Within DFT (LDA), a Bi dopant on a Se site (BiSe) in InGa3Te3Se (P3m1, trigonal) (substituted fraction x = 1/4) (remark: doubtful: it includes the strain energy of another functional's geometry) is found to have an energy of substitution of 1.78 eV. Within hybrid DFT (HSE06), Ti4NiPt3Ge4 (P-43m) is found to have a Debye temperature from elastic constants of 373.3 K. A neutral missing Ni atom (VNi) in NiAsS (P213, cubic) (24-site supercell) was studied in DFT (LDA), where its electronic DOS in a window of about ±0.4 eV centered on the Fermi energy equals 0.423 states/eV per atom. A neutral Cd vacancy in Cd2Zn2SSe3 (Amm2) (32-atom cell) was studied in DFT (PBEsol), where its theoretical largest eigenvalue gap in the neighborhood of the Fermi level equals 0.925 eV and its theoretical highest occupied to lowest unoccupied eigenvalue gap equals 0.000 eV. Within MACE-MPA-0 (machine-learned potential), a Bi dopant on a Si site (BiSi) in Mn2FeSi (I4/mmm, tetragonal) (substituted fraction x = 1/8) is found to have an energy of substitution of 3.85 eV. Within DFT (PBEsol), a slab model of the (001) surface of Fe2Pd6Ag (thickness ≈ 8 Å, indices referred to the ordered cell, Mn substituted for the outermost Fe) is found to have an electron work function of 4.22 eV. Within SevenNet-0 (machine-learned potential), a neutral missing Te atom (VTe) in Ti2Te (I4/mmm, tetragonal) (27-atom supercell, Ti-rich conditions) is found to have an E_form of 1.44 eV. The (110) surface of RhNi4 (I4/mmm) (5.4 Å film) was studied in DFT (PBEsol), where its average nearest-neighbor distance equals 2.414 angstrom, its vertical distance between the film's topmost and bottommost nuclei equals 3.692 angstrom and its minimum nearest-neighbour distance equals 2.376 angstrom.